{"formula": "H-covered Si(001)-2×1, strained by −1.5% in its plane", "case": "reaction GeH4(g) + H* → GeH3* + H2(g) (exchange with a surface group; the molecule's Ge atom gives one of its own H atoms to the leaving group, and takes the surface's) at a surface Si atom, 2.29 nm² cell", "xc": "r2SCAN+rVV10", "remark": "not checked against measurements; a lower path may exist", "activation energy from the adsorbed state [eV]": 2.09, "apparent activation energy (TS relative to the separated reactants) [eV]": 1.92, "E_a,rev (from adsorbed products) [eV]": 2.23, "effective energy barrier including the desorption step (largest climb from any state to any later state) [eV]": 2.09}
{"formula": "e + InH3(pyridine) → InH3⁻ + pyridine (dissociative attachment, gas phase)", "case": "py: pyridine", "xc": "CCSD(T)//ωB97X-D3(BJ)", "remark": "not checked against measurements", "thermochemical threshold at 0 K [eV]": 0.31}
{"formula": "bismuth iridate pyrochlore", "case": "geometry optimized at the r²SCAN level", "xc": "r2SCAN + Boltzmann transport with a constant mean free path", "remark": "this method missed its lab check", "ordinary low-field Hall coefficient R_H at 295 K (negative for electrons) [×10⁻¹⁰ m³/C]": 4.48}
{"formula": "β-gallium(III) oxide", "case": "vacancy-mediated F diffusion on the O sublattice, path: the lowest for long-range travel along one line, charge +3", "xc": "HSE06", "remark": "the pair may not be bound; a rival form or path lies close; not checked against measurements", "lowest principal value of the elastic dipole difference, saddle point minus orientation-averaged ground state (positive = expansive) [eV]": -11.4, "middle eigenvalue of ΔP = P_saddle − ⟨P_ground state⟩, with ⟨ ⟩ the average over orientations (positive for lattice expansion) [eV]": 1.5, "largest principal value of the saddle-point elastic dipole tensor relative to the orientationally averaged ground-state dipole tensor (positive for lattice expansion) [eV]": 3.8}
{"formula": "reactant complex for gas-phase abstraction from AlF3 by SiCl3 to give AlF2 and SiCl3F", "case": "multiplicity = 2", "xc": "PBE0-D3(BJ)//ωB97X-D3(BJ)", "remark": "not checked against measurements", "ΔH(298 K) relative to separated reactants [kJ mol⁻¹]": -52.1}
{"formula": "baddeleyite (zirconium dioxide)", "case": "pair made of a Ge-on-Zr substitution and an O vacancy (GeZr–VO), lowest-energy configuration for each charge state", "xc": "r2SCAN", "remark": "not checked against measurements", "relaxation volume of the defect with charge +2, electron chemical potential at the VBM [Å^3]": -3.5, "trace of the relaxation volume tensor for q = +2, E_F at the CBM [Å^3]": -3.2, "formation energy shift per percent of tensile biaxial (001) strain, q = +2, at E_F = E_V [meV/%]": 158, "slope of defect formation energy vs. tensile strain, uniaxial stress along [100], charge +2, Fermi level at the valence band edge [meV/%]": 79}
{"formula": "AlN(10-10), with one NH2 on each top Al and one H on each top N, after replacing 1.1 NH2 per nm² by Cl", "case": "reaction NH2(surface) + HCl(g) → Cl(surface) + NH3(g), 0.93 nm² supercell", "xc": "(RPA+rSE)@PBEsol//r2SCAN+rVV10", "remark": "not checked against measurements", "avg. reaction energy, zero to current coverage [eV]": -1.01}
{"formula": "first transition state in the aqueous oxidation of the Si-Ge bond of SiH2(OH)-Ge(SiH3)3 (a cluster model of SiGe) by HO2⁻", "case": "3 further explicit waters, etchant at 1 mol/L, multistep oxidation; at this point: Si-O forms", "xc": "B3LYP-D4/C-PCM", "length of the Si–Ge bond to the leaving group [Å]": 2.390, "imaginary frequency (absolute value) [cm^-1]": 89, "Si···O distance for the bond being formed [Å]": 2.441, "bond angle between the attacking and departing groups [degrees]": 85}
{"formula": "amorphous In-Ga-Zn oxide (In:Ga:Zn = 4:2:3)", "case": "Zn atom (bonded to 4 O; 3.87 Å from the defect) at interstitial H (charge -1; as H on metal; nearest metals Zn at 1.7 Å, In at 2.0 Å, Ga at 2.5 Å, Zn at 3.0 Å and In at 3.1 Å)", "xc": "r2SCAN", "remark": "such values missed their lab check; a learned potential made the glass; usually not the lowest form at this charge; includes a lasting rearrangement of the glass", "⁶⁷Zn C_Q [MHz]": 22.2, "asymmetry parameter η of the electric field gradient tensor": 0.59}
{"formula": "reaction TiH(N(CH3)2)2Cl* + H* → Ti(N(CH3)2)2Cl* + H2* on Al-terminated γ-TiAl(110)", "xc": "optB88-vdW//rev-vdW-DF2", "remark": "the same calculation in rev-vdW-DF2 missed its lab check; the saddle is only one stage's, and another may be higher; DFT didn't follow the whole path", "reaction barrier referenced to the separately adsorbed reactants [eV]": 1.37}
{"formula": "gas-phase dissociative electron attachment e⁻ + MoO(NMe2)2 → MoO(NMe2) + NMe2⁻", "xc": "r2SCAN-D4//ωB97X-D3(BJ)", "remark": "not checked against measurements", "thermochemical threshold at 0 K [eV]": 2.64}
{"formula": "amorphous In2O3", "case": "O atom (bonded to 3 In at 2.07 to 2.14 Å), quenched, defect-free, sample ID 3", "xc": "HSE06 on r2SCAN geometries", "remark": "such values missed their lab check; a learned potential made the glass", "electric quadrupole coupling constant C_Q of the O-17 nucleus [MHz]": 1.48}
{"formula": "4H-silicon carbide", "case": "pair made of a C-on-Si antisite defect and interstitial H (C_Si–H_i), h configuration on the Si sublattice, M(q = +1) = 0 μ_B, M(q = 0) = 1 μ_B, with the q = +1 state metastable", "xc": "HSE06", "total mass-weighted distortion ΔQ (+1/0) [amu^½ Å]": 0.58, "maximum ionic displacement between the +1 and 0 charge states [Å]": 0.05}
{"formula": "fcc Rh(111) / fcc Ir(111) interface", "case": "listed bottom to top, strain ≤ 0.6%, close-packed rows parallel", "xc": "PBEsol + Landauer transport", "remark": "the same calculation in r2SCAN missed its lab check; an idealized interface", "area-specific resistance [fΩ m²]": 0.0583, "electron reflection coefficient R (mean), bottom Rh side incidence [%]": 15.9, "mean probability of electron backscattering into the upper Ir for incidence from that side [%]": 5.41, "Landauer conductance per unit cross-sectional area [×10¹⁵ S/m²]": 1.830}
{"formula": "gas-phase formation of CuH and BH2Cl from CuCl and BH3 via ligand exchange", "xc": "collision-limit rate theory on PBE0-D3(BJ)//ωB97X-D3(BJ)", "remark": "not checked against measurements; no saddle was found, and the real rate may be far lower", "log10 rate constant (upper bound, cm3 molecule-1 s-1, 100 °C, high-P limit)": -11.2, "log10 rate constant (upper bound, cm3 molecule-1 s-1, 200 °C, high-P limit)": -10.8, "log10 rate constant (upper bound, cm3 molecule-1 s-1, 300 °C, high-P limit)": -10.4, "log10 rate constant (upper bound, cm3 molecule-1 s-1, 400 °C, high-P limit)": -10.2}
{"formula": "dissociative electron attachment to gas-phase CF3CH2CH3 yielding F⁻ and CH3CH2CF2", "case": "parent molecule: 1,1,1-trifluoropropane", "xc": "r2SCAN-D4//ωB97X-D3(BJ)", "remark": "not checked against measurements", "thermochemical threshold at 0 K [eV]": 2.01}